First-principles data

| compound | space group | system | theory | remark | result |
|---|---|---|---|---|---|
| CoPt3Ni3 | Imm2 | - | DFT (r2SCAN) | - | electronic density of states near the Fermi level (within about 0.2 eV) 0.920 states/eV per atom; spin polarization near the Fermi level -64.61 %; largest single-site spin moment (m_max) 2.100 Bohr magnetons |
| hexagonal titanium monosulphide | P6̄m2, hexagonal | - | LAK | - | electronic density of states near the Fermi level (within about 0.2 eV) 0.152 states/eV per atom; average Fermi velocity 2.467 10⁵ m/s |
| cubic BiGaNb₆ | Pm3̄, cubic | - | WC | doubtful: the average over energy may be far from the value at the Fermi level itself, and can even change the other way | electronic density of states near the Fermi level (within about 0.2 eV) 1.419 states/eV per atom |
| V4Mo3Ru2 | P-3m1 | at 2 GPa | AM05 | - | electronic density of states near the Fermi level (within about 0.2 eV) 0.695 states/eV per atom |